Calculated properties

indium titanium oxide (In2TiO5) (No. 62), window: 580 850 by r2SCAN meta-GGA → strongest infrared line between 580 and 850 cm⁻¹ 610 cm⁻¹, strength of the strongest infrared line between 580 and 850 cm⁻¹ 2389 km/mol per formula unit, strength per volume of all the infrared lines between 580 and 850 cm⁻¹ 30.83 km/mol per Å³, share of the strongest infrared line between 580 and 850 cm⁻¹ in the strength of all 25 %, highest vibration at Γ, without the longitudinal shift 812 cm⁻¹